Computed values

* rhombohedral AgCl [R3m, No. 160]: HSE06 hybrid DFT calculated largest energy gap near the Fermi level 2.770 eV, calculated HOMO-LUMO gap 2.770 eV [experiment: AgCl (phase not stated): band gap = 3.2 eV (50 K)]
* trigonal Mg2LaAs2 (10-11) surface [P-3m1, No. 164], film thickness 10.0 Å: r2SCAN+SOC (remark: doubtful: it includes the strain energy of another functional's geometry) surface energy γ 1.05 J m⁻²